Compound & Theory & Result \\
\hline
ligand redistribution ScHBr2(g) + AlH3(g) → ScH2Br(g) + AlH2Br(g) & ωB97X-D3(BJ) & Sc-Br distance (reacting bond in the first reactant) 2.43 Å; Sc-Br Mayer bond order (reacting bond in the first reactant) 1.06; Hirshfeld charge on the Sc in the first reactant 0.65 e; Al-H distance (reacting bond in the second reactant) 1.59 Å; Al-H Mayer bond order (reacting bond in the second reactant) 0.95; Hirshfeld charge on the Al in the second reactant 0.49 e \\
the gas-phase ligand exchange ScBr3 + Ga(CH3)3 → Sc(CH3)Br2 + Ga(CH3)2Br & ωB97X-D3(BJ) & Sc-Br distance (reacting bond in the first reactant) 2.41 Å; Sc-Br Mayer bond order (reacting bond in the first reactant) 1.12; Hirshfeld charge on the Sc in the first reactant 0.59 e; Ga-C distance (reacting bond in the second reactant) 1.97 Å; Ga-C Mayer bond order (reacting bond in the second reactant) 1.03; Hirshfeld charge on the Ga in the second reactant 0.52 e \\